Relaxed structures from a DFT study of Cu(vtms) adsorbed on Al/Cu-terminated η2-CuAl(001) (axes b < c < a)

They can include metastable forms and reference structures, such as a clean host or a free molecule. Learned potentials proposed many of the starting structures, and made any amorphous part.

A slab (Al60C5Cu56H12Si), relaxed in rev-vdW-DF2 with the first 80 atoms held:
134
Lattice="11.861 0 0 -5.7262 10.3872 0 0 0 30" pbc="T T F"
Al 3.222 1.439 6
Cu 5.719 1.651 6.026
Al -0.295 3.516 6
Cu 2.202 3.728 6.026
Al 8.048 5.594 6
Cu -1.315 5.806 6.026
Al 4.531 7.671 6
Cu 7.028 7.883 6.026
Al 1.013 9.749 6
Cu 3.511 9.961 6.026
Al 8.217 1.863 6.053
Al 4.699 3.94 6.053
Al 1.182 6.018 6.053
Al -2.335 8.095 6.053
Al 6.008 10.173 6.053
Cu 1.074 1.818 7.314
Cu 9.417 3.895 7.314
Cu 5.9 5.973 7.314
Cu 2.382 8.05 7.314
Cu -1.135 10.128 7.314
Cu 10.333 1.429 7.399
Cu 6.815 3.507 7.399
Cu 3.298 5.584 7.399
Cu -0.219 7.662 7.399
Cu -3.737 9.739 7.399
Al 5.745 1.694 8.638
Al 2.228 3.772 8.638
Al -1.29 5.849 8.638
Al 7.054 7.926 8.638
Al 3.536 10.004 8.638
Al 2.954 0.985 8.86
Al -0.563 3.063 8.86
Al 7.78 5.14 8.86
Al 4.263 7.217 8.86
Al 0.745 9.295 8.86
Al 0.163 0.276 9.083
Al 8.507 2.353 9.083
Al 4.989 4.431 9.083
Al 1.472 6.508 9.083
Al -2.046 8.586 9.083
Cu 7.436 0.541 10.321
Cu 3.919 2.618 10.321
Cu 0.401 4.696 10.321
Cu -3.116 6.773 10.321
Cu 5.227 8.851 10.321
Cu 4.834 0.152 10.406
Cu 1.317 2.229 10.406
Cu -2.201 4.307 10.406
Cu 6.143 6.384 10.406
Cu 2.625 8.462 10.406
Al 9.552 0.107 11.668
Cu 0.189 0.319 11.694
Al 2.686 0.531 11.72
Al 6.035 2.185 11.668
Cu 8.532 2.397 11.694
Al -0.832 2.608 11.72
Al 2.517 4.262 11.668
Cu 5.015 4.474 11.694
Al 7.512 4.686 11.72
Al -1 6.34 11.668
Cu 1.497 6.551 11.694
Al 3.995 6.763 11.72
Al -4.518 8.417 11.668
Cu -2.02 8.629 11.694
Al 0.477 8.841 11.72
Cu 7.404 0.486 12.982
Cu 3.886 2.564 12.982
Cu 0.369 4.641 12.982
Cu -3.148 6.718 12.982
Cu 5.195 8.796 12.982
Cu 4.802 0.097 13.067
Cu 1.284 2.175 13.067
Cu -2.233 4.252 13.067
Cu 6.111 6.33 13.067
Cu 2.593 8.407 13.067
Al 0.214 0.362 14.305
Al 8.557 2.44 14.305
Al 5.04 4.517 14.305
Al 1.523 6.595 14.305
Al -1.995 8.672 14.305
Al 5.786 1.765 14.526
Al 2.263 3.834 14.544
Al -1.253 5.918 14.525
Al 7.095 7.931 14.587
Al 3.547 10.057 14.558
Al 2.98 1.033 14.743
Al -0.532 3.113 14.748
Al 7.837 5.153 14.737
Al 4.266 7.255 14.75
Al 0.743 9.345 14.741
Cu 10.287 1.286 16.04
Cu 5.466 9.217 15.979
Cu -3.857 9.628 16.041
Cu 6.727 3.368 16.067
Cu 3.222 5.445 16.094
Cu -0.304 7.515 16.065
Cu 7.701 0.981 16.187
Cu 4.17 3.067 16.188
Cu 0.66 5.12 16.18
Cu -2.871 7.217 16.18
Al 8.934 3.047 17.113
Al 5.445 5.186 17.134
Al 1.897 7.236 17.115
Al -1.643 9.309 17.081
Cu 3.022 1.126 17.236
Cu 7.884 5.289 17.24
Cu 0.824 9.45 17.245
Al 5.504 1.306 17.293
Cu -0.474 3.181 17.259
Al 1.955 3.313 17.289
Al -1.52 5.455 17.299
Cu 4.366 7.383 17.278
Al 3.293 9.65 17.385
Al 0.489 0.841 17.509
Al 6.934 7.574 17.601
Cu 5.404 9.311 18.468
H -3.523 8.566 19.337
H 1.505 0.399 19.527
C -4.615 8.638 19.482
C -5.067 10.084 19.667
H 10.094 1.906 20.215
H 6.946 7.959 20.294
H -0.222 2.646 20.684
H 3.716 9.362 20.892
C -0.988 1.917 20.995
Si 11.607 0.204 21.236
C 4.517 9.358 21.649
H 4.898 8.328 21.727
H 10.417 2.288 21.926
H 1.792 0.961 22.458
H 4.061 9.614 22.619
C 0.986 0.237 22.656
H -4.274 9.637 22.8
H 0.503 0.522 23.604

A slab (Al60C5Cu56H12Si), relaxed in rev-vdW-DF2 with the first 80 atoms held:
134
Lattice="11.861 0 0 -5.7262 10.3872 0 0 0 30" pbc="T T F"
Al 3.222 1.439 6
Cu 5.719 1.651 6.026
Al -0.295 3.516 6
Cu 2.202 3.728 6.026
Al 8.048 5.594 6
Cu -1.315 5.806 6.026
Al 4.531 7.671 6
Cu 7.028 7.883 6.026
Al 1.013 9.749 6
Cu 3.511 9.961 6.026
Al 8.217 1.863 6.053
Al 4.699 3.94 6.053
Al 1.182 6.018 6.053
Al -2.335 8.095 6.053
Al 6.008 10.173 6.053
Cu 1.074 1.818 7.314
Cu 9.417 3.895 7.314
Cu 5.9 5.973 7.314
Cu 2.382 8.05 7.314
Cu -1.135 10.128 7.314
Cu 10.333 1.429 7.399
Cu 6.815 3.507 7.399
Cu 3.298 5.584 7.399
Cu -0.219 7.662 7.399
Cu -3.737 9.739 7.399
Al 5.745 1.694 8.638
Al 2.228 3.772 8.638
Al -1.29 5.849 8.638
Al 7.054 7.926 8.638
Al 3.536 10.004 8.638
Al 2.954 0.985 8.86
Al -0.563 3.063 8.86
Al 7.78 5.14 8.86
Al 4.263 7.217 8.86
Al 0.745 9.295 8.86
Al 0.163 0.276 9.083
Al 8.507 2.353 9.083
Al 4.989 4.431 9.083
Al 1.472 6.508 9.083
Al -2.046 8.586 9.083
Cu 7.436 0.541 10.321
Cu 3.919 2.618 10.321
Cu 0.401 4.696 10.321
Cu -3.116 6.773 10.321
Cu 5.227 8.851 10.321
Cu 4.834 0.152 10.406
Cu 1.317 2.229 10.406
Cu -2.201 4.307 10.406
Cu 6.143 6.384 10.406
Cu 2.625 8.462 10.406
Al 9.552 0.107 11.668
Cu 0.189 0.319 11.694
Al 2.686 0.531 11.72
Al 6.035 2.185 11.668
Cu 8.532 2.397 11.694
Al -0.832 2.608 11.72
Al 2.517 4.262 11.668
Cu 5.015 4.474 11.694
Al 7.512 4.686 11.72
Al -1 6.34 11.668
Cu 1.497 6.551 11.694
Al 3.995 6.763 11.72
Al -4.518 8.417 11.668
Cu -2.02 8.629 11.694
Al 0.477 8.841 11.72
Cu 7.404 0.486 12.982
Cu 3.886 2.564 12.982
Cu 0.369 4.641 12.982
Cu -3.148 6.718 12.982
Cu 5.195 8.796 12.982
Cu 4.802 0.097 13.067
Cu 1.284 2.175 13.067
Cu -2.233 4.252 13.067
Cu 6.111 6.33 13.067
Cu 2.593 8.407 13.067
Al 0.214 0.362 14.305
Al 8.557 2.44 14.305
Al 5.04 4.517 14.305
Al 1.523 6.595 14.305
Al -1.995 8.672 14.305
Al 2.27 3.837 14.525
Al -1.252 5.911 14.544
Al 7.096 7.996 14.526
Al 5.729 1.732 14.587
Al 3.578 10.038 14.558
Al 2.937 1.041 14.738
Al -0.534 3.115 14.748
Al 7.81 5.186 14.744
Al 4.308 7.24 14.741
Al 0.776 9.315 14.749
Cu 7.641 0.926 15.978
Cu 10.23 1.32 16.039
Cu 6.776 3.347 16.042
Cu 3.211 5.439 16.065
Cu -0.305 7.528 16.094
Cu -3.815 9.595 16.067
Cu 4.189 3.047 16.181
Cu 0.647 5.127 16.18
Cu -2.846 7.209 16.188
Cu 5.485 9.295 16.188
Al 0.564 0.985 17.114
Al 5.428 5.132 17.081
Al 1.903 7.232 17.115
Al -1.605 9.348 17.134
Cu 3.034 1.148 17.241
Cu 7.872 5.266 17.238
Cu 4.361 7.361 17.245
Cu -0.502 3.197 17.259
Al 1.994 3.379 17.299
Al -1.56 5.388 17.29
Al 6.83 7.527 17.293
Cu 0.839 9.463 17.277
Al 3.343 9.62 17.385
Al 8.845 2.91 17.509
Al 5.493 1.418 17.602
Cu 7.75 0.916 18.466
H 5.699 3.133 19.332
C 6.279 2.206 19.485
H 7.987 3.569 19.55
C 7.764 2.491 19.679
H 10.816 1.247 20.197
H 5.816 1.621 20.294
H -1.037 2.97 20.629
H 2.715 9.802 20.896
C 10.503 1.971 20.967
Si 8.644 1.897 21.237
C 8.128 0.136 21.667
H 7.037 0.043 21.789
H -0.812 1.74 21.895
H 8.47 4.073 22.455
H 2.866 10.219 22.619
C 8.164 3.036 22.661
H 7.074 3.035 22.819
H 8.641 2.724 23.603

A slab (Al60C5Cu56H12Si), relaxed in rev-vdW-DF2 with the first 80 atoms held:
134
Lattice="11.861 0 0 -5.7262 10.3872 0 0 0 30" pbc="T T F"
Al 3.222 1.439 6
Cu 5.719 1.651 6.026
Al -0.295 3.516 6
Cu 2.202 3.728 6.026
Al 8.048 5.594 6
Cu -1.315 5.806 6.026
Al 4.531 7.671 6
Cu 7.028 7.883 6.026
Al 1.013 9.749 6
Cu 3.511 9.961 6.026
Al 8.217 1.863 6.053
Al 4.699 3.94 6.053
Al 1.182 6.018 6.053
Al -2.335 8.095 6.053
Al 6.008 10.173 6.053
Cu 1.074 1.818 7.314
Cu 9.417 3.895 7.314
Cu 5.9 5.973 7.314
Cu 2.382 8.05 7.314
Cu -1.135 10.128 7.314
Cu 10.333 1.429 7.399
Cu 6.815 3.507 7.399
Cu 3.298 5.584 7.399
Cu -0.219 7.662 7.399
Cu -3.737 9.739 7.399
Al 5.745 1.694 8.638
Al 2.228 3.772 8.638
Al -1.29 5.849 8.638
Al 7.054 7.926 8.638
Al 3.536 10.004 8.638
Al 2.954 0.985 8.86
Al -0.563 3.063 8.86
Al 7.78 5.14 8.86
Al 4.263 7.217 8.86
Al 0.745 9.295 8.86
Al 0.163 0.276 9.083
Al 8.507 2.353 9.083
Al 4.989 4.431 9.083
Al 1.472 6.508 9.083
Al -2.046 8.586 9.083
Cu 7.436 0.541 10.321
Cu 3.919 2.618 10.321
Cu 0.401 4.696 10.321
Cu -3.116 6.773 10.321
Cu 5.227 8.851 10.321
Cu 4.834 0.152 10.406
Cu 1.317 2.229 10.406
Cu -2.201 4.307 10.406
Cu 6.143 6.384 10.406
Cu 2.625 8.462 10.406
Al 9.552 0.107 11.668
Cu 0.189 0.319 11.694
Al 2.686 0.531 11.72
Al 6.035 2.185 11.668
Cu 8.532 2.397 11.694
Al -0.832 2.608 11.72
Al 2.517 4.262 11.668
Cu 5.015 4.474 11.694
Al 7.512 4.686 11.72
Al -1 6.34 11.668
Cu 1.497 6.551 11.694
Al 3.995 6.763 11.72
Al -4.518 8.417 11.668
Cu -2.02 8.629 11.694
Al 0.477 8.841 11.72
Cu 7.404 0.486 12.982
Cu 3.886 2.564 12.982
Cu 0.369 4.641 12.982
Cu -3.148 6.718 12.982
Cu 5.195 8.796 12.982
Cu 4.802 0.097 13.067
Cu 1.284 2.175 13.067
Cu -2.233 4.252 13.067
Cu 6.111 6.33 13.067
Cu 2.593 8.407 13.067
Al 0.214 0.362 14.305
Al 8.557 2.44 14.305
Al 5.04 4.517 14.305
Al 1.523 6.595 14.305
Al -1.995 8.672 14.305
Al 5.781 1.757 14.544
Al 2.264 3.84 14.525
Al 3.577 10.075 14.527
Al -1.249 5.853 14.587
Al 7.064 7.98 14.558
Al 2.986 1.036 14.748
Al -0.506 3.075 14.738
Al 7.783 5.177 14.75
Al 4.26 7.268 14.741
Al 0.771 9.343 14.743
Cu -2.878 7.139 15.978
Cu -0.34 7.55 16.041
Cu -3.783 9.596 16.04
Cu 10.245 1.291 16.067
Cu 6.739 3.368 16.094
Cu 3.213 5.438 16.065
Cu 7.688 0.989 16.188
Cu 4.178 3.042 16.18
Cu 0.646 5.14 16.181
Cu 5.492 9.291 16.187
Al 0.59 0.97 17.113
Al 8.962 3.108 17.134
Al 5.415 5.158 17.115
Al 1.874 7.232 17.081
Cu -0.459 3.212 17.241
Cu 4.341 7.373 17.245
Cu 0.813 9.436 17.236
Cu 3.043 1.104 17.258
Al 5.472 1.236 17.289
Al 1.997 3.378 17.299
Cu 7.883 5.305 17.278
Al 3.295 9.616 17.293
Al 6.81 7.572 17.385
Al -1.72 9.152 17.509
Al -1.41 5.496 17.602
Cu -2.94 7.233 18.467
H -0.007 6.497 19.334
C -1.099 6.565 19.483
H -0.713 8.715 19.532
C -1.556 8.009 19.669
H -4.026 10.178 20.204
H -1.394 5.885 20.295
H 3.235 0.562 20.655
H 7.243 7.237 20.89
C -3.243 10.211 20.979
Si -2.48 8.512 21.233
H -3.423 6.238 21.747
C -3.824 7.259 21.652
H 2.026 0.197 21.909
H -0.452 9.315 22.455
H 7.57 7.52 22.616
C -1.244 8.577 22.656
H -0.76 7.6 22.807
H -1.735 8.859 23.601

A slab (Al60C5Cu56H12Si), relaxed in rev-vdW-DF2 with the first 80 atoms held:
134
Lattice="11.861 0 0 -5.7262 10.3872 0 0 0 30" pbc="T T F"
Al 3.222 1.439 6
Cu 5.719 1.651 6.026
Al -0.295 3.516 6
Cu 2.202 3.728 6.026
Al 8.048 5.594 6
Cu -1.315 5.806 6.026
Al 4.531 7.671 6
Cu 7.028 7.883 6.026
Al 1.013 9.749 6
Cu 3.511 9.961 6.026
Al 8.217 1.863 6.053
Al 4.699 3.94 6.053
Al 1.182 6.018 6.053
Al -2.335 8.095 6.053
Al 6.008 10.173 6.053
Cu 1.074 1.818 7.314
Cu 9.417 3.895 7.314
Cu 5.9 5.973 7.314
Cu 2.382 8.05 7.314
Cu -1.135 10.128 7.314
Cu 10.333 1.429 7.399
Cu 6.815 3.507 7.399
Cu 3.298 5.584 7.399
Cu -0.219 7.662 7.399
Cu -3.737 9.739 7.399
Al 5.745 1.694 8.638
Al 2.228 3.772 8.638
Al -1.29 5.849 8.638
Al 7.054 7.926 8.638
Al 3.536 10.004 8.638
Al 2.954 0.985 8.86
Al -0.563 3.063 8.86
Al 7.78 5.14 8.86
Al 4.263 7.217 8.86
Al 0.745 9.295 8.86
Al 0.163 0.276 9.083
Al 8.507 2.353 9.083
Al 4.989 4.431 9.083
Al 1.472 6.508 9.083
Al -2.046 8.586 9.083
Cu 7.436 0.541 10.321
Cu 3.919 2.618 10.321
Cu 0.401 4.696 10.321
Cu -3.116 6.773 10.321
Cu 5.227 8.851 10.321
Cu 4.834 0.152 10.406
Cu 1.317 2.229 10.406
Cu -2.201 4.307 10.406
Cu 6.143 6.384 10.406
Cu 2.625 8.462 10.406
Al 9.552 0.107 11.668
Cu 0.189 0.319 11.694
Al 2.686 0.531 11.72
Al 6.035 2.185 11.668
Cu 8.532 2.397 11.694
Al -0.832 2.608 11.72
Al 2.517 4.262 11.668
Cu 5.015 4.474 11.694
Al 7.512 4.686 11.72
Al -1 6.34 11.668
Cu 1.497 6.551 11.694
Al 3.995 6.763 11.72
Al -4.518 8.417 11.668
Cu -2.02 8.629 11.694
Al 0.477 8.841 11.72
Cu 7.404 0.486 12.982
Cu 3.886 2.564 12.982
Cu 0.369 4.641 12.982
Cu -3.148 6.718 12.982
Cu 5.195 8.796 12.982
Cu 4.802 0.097 13.067
Cu 1.284 2.175 13.067
Cu -2.233 4.252 13.067
Cu 6.111 6.33 13.067
Cu 2.593 8.407 13.067
Al 0.214 0.362 14.305
Al 8.557 2.44 14.305
Al 5.04 4.517 14.305
Al 1.523 6.595 14.305
Al -1.995 8.672 14.305
Al 5.788 1.765 14.523
Al 2.266 3.838 14.525
Al -1.257 5.918 14.518
Al 7.089 7.939 14.593
Al 3.565 10.068 14.557
Al 2.98 1.031 14.729
Al 7.84 5.159 14.745
Al 4.262 7.261 14.748
Al 0.745 9.345 14.737
Al -0.538 3.103 14.755
Cu 5.477 9.228 16.023
Cu -3.861 9.643 16.034
Cu 10.32 1.258 16.102
Cu 6.739 3.368 16.066
Cu 3.215 5.431 16.08
Cu -0.314 7.513 16.051
Cu 7.706 0.974 16.173
Cu 4.182 3.064 16.177
Cu 0.648 5.112 16.162
Cu -2.88 7.221 16.189
Al 8.939 3.043 17.114
Al 5.442 5.17 17.139
Al 1.867 7.206 17.118
Al -1.648 9.31 17.066
Cu 3.042 1.13 17.213
Al 1.951 3.301 17.242
Cu 4.331 7.334 17.25
Cu 0.808 9.438 17.237
Al 5.521 1.304 17.282
Cu -0.472 3.176 17.269
Cu 7.877 5.301 17.258
Al -1.524 5.451 17.291
Al 3.255 9.61 17.352
Al 6.923 7.602 17.604
Al 0.553 0.846 17.661
Cu 5.26 9.149 18.525
H -3.603 8.886 19.158
C -4.673 8.829 19.423
C -5.222 10.279 19.557
H 3.419 1.685 19.884
H 5.598 10.276 20.026
H 0.647 3.182 20.197
H 7.079 8.211 20.328
H 3.655 0.091 20.636
C 3.158 1.067 20.757
Si 1.302 0.885 20.97
C 0.465 2.564 21.089
H -0.626 2.456 21.197
H 3.583 1.549 21.653
H 0.834 3.118 21.967
H -4.249 9.341 22.564
C -4.741 10.325 22.569
H 6.043 10.162 22.734
H 1.373 0.498 23.434

A slab (Al60C5Cu56H12Si), relaxed in rev-vdW-DF2 with the first 80 atoms held:
134
Lattice="11.861 0 0 -5.7262 10.3872 0 0 0 30" pbc="T T F"
Al 3.222 1.439 6
Cu 5.719 1.651 6.026
Al -0.295 3.516 6
Cu 2.202 3.728 6.026
Al 8.048 5.594 6
Cu -1.315 5.806 6.026
Al 4.531 7.671 6
Cu 7.028 7.883 6.026
Al 1.013 9.749 6
Cu 3.511 9.961 6.026
Al 8.217 1.863 6.053
Al 4.699 3.94 6.053
Al 1.182 6.018 6.053
Al -2.335 8.095 6.053
Al 6.008 10.173 6.053
Cu 1.074 1.818 7.314
Cu 9.417 3.895 7.314
Cu 5.9 5.973 7.314
Cu 2.382 8.05 7.314
Cu -1.135 10.128 7.314
Cu 10.333 1.429 7.399
Cu 6.815 3.507 7.399
Cu 3.298 5.584 7.399
Cu -0.219 7.662 7.399
Cu -3.737 9.739 7.399
Al 5.745 1.694 8.638
Al 2.228 3.772 8.638
Al -1.29 5.849 8.638
Al 7.054 7.926 8.638
Al 3.536 10.004 8.638
Al 2.954 0.985 8.86
Al -0.563 3.063 8.86
Al 7.78 5.14 8.86
Al 4.263 7.217 8.86
Al 0.745 9.295 8.86
Al 0.163 0.276 9.083
Al 8.507 2.353 9.083
Al 4.989 4.431 9.083
Al 1.472 6.508 9.083
Al -2.046 8.586 9.083
Cu 7.436 0.541 10.321
Cu 3.919 2.618 10.321
Cu 0.401 4.696 10.321
Cu -3.116 6.773 10.321
Cu 5.227 8.851 10.321
Cu 4.834 0.152 10.406
Cu 1.317 2.229 10.406
Cu -2.201 4.307 10.406
Cu 6.143 6.384 10.406
Cu 2.625 8.462 10.406
Al 9.552 0.107 11.668
Cu 0.189 0.319 11.694
Al 2.686 0.531 11.72
Al 6.035 2.185 11.668
Cu 8.532 2.397 11.694
Al -0.832 2.608 11.72
Al 2.517 4.262 11.668
Cu 5.015 4.474 11.694
Al 7.512 4.686 11.72
Al -1 6.34 11.668
Cu 1.497 6.551 11.694
Al 3.995 6.763 11.72
Al -4.518 8.417 11.668
Cu -2.02 8.629 11.694
Al 0.477 8.841 11.72
Cu 7.404 0.486 12.982
Cu 3.886 2.564 12.982
Cu 0.369 4.641 12.982
Cu -3.148 6.718 12.982
Cu 5.195 8.796 12.982
Cu 4.802 0.097 13.067
Cu 1.284 2.175 13.067
Cu -2.233 4.252 13.067
Cu 6.111 6.33 13.067
Cu 2.593 8.407 13.067
Al 0.214 0.362 14.305
Al 8.557 2.44 14.305
Al 5.04 4.517 14.305
Al 1.523 6.595 14.305
Al -1.995 8.672 14.305
Al 2.27 3.837 14.525
Al -1.252 5.911 14.544
Al 7.096 7.996 14.527
Al 5.729 1.732 14.587
Al 3.578 10.039 14.558
Al 2.938 1.041 14.738
Al -0.534 3.115 14.748
Al 7.81 5.186 14.743
Al 4.308 7.24 14.741
Al 0.777 9.315 14.75
Cu 7.642 0.927 15.979
Cu 10.23 1.32 16.04
Cu 6.776 3.348 16.041
Cu 3.211 5.439 16.065
Cu -0.304 7.528 16.094
Cu -3.815 9.595 16.067
Cu 4.19 3.047 16.181
Cu 0.648 5.127 16.18
Cu -2.845 7.21 16.188
Cu 5.485 9.295 16.187
Al 0.565 0.985 17.113
Al 5.428 5.133 17.081
Al 1.903 7.232 17.115
Al -1.604 9.349 17.134
Cu 3.035 1.149 17.241
Cu 7.871 5.268 17.236
Cu 4.361 7.361 17.245
Cu -0.502 3.198 17.258
Al 1.994 3.38 17.299
Al -1.56 5.389 17.289
Al 6.83 7.528 17.293
Cu 0.84 9.465 17.278
Al 3.344 9.619 17.385
Al 8.845 2.912 17.509
Al 5.495 1.419 17.602
Cu 7.754 0.917 18.468
H 5.696 3.134 19.332
C 6.282 2.209 19.482
H 7.979 3.584 19.531
C 7.767 2.505 19.668
H 10.847 1.344 20.201
H 5.828 1.624 20.296
H -1.053 3.066 20.633
H 2.797 9.838 20.902
C 10.511 2.059 20.969
Si 8.654 1.938 21.232
C 8.18 0.167 21.666
H 7.091 0.044 21.774
H -0.802 1.841 21.899
H 8.421 4.115 22.437
C 8.139 3.072 22.648
H 2.915 10.267 22.625
H 7.049 3.045 22.802
H 8.62 2.778 23.593
